| Compound | Symmetry | Case | Functional | Lowest optical phonon frequency at Γ (imaginary shown as negative) [cm-1] |
|---|---|---|---|---|
| InSnSb | P63mc, hexagonal | -1.2% uniaxial strain along [0001] | DFT (PBEsol) | 50.53 |
| SnGe2Si5 | Pmm2, orthorhombic | -1.2% biaxial strain in the (100) plane | GFN1-xTB (tight binding) | 40.07 |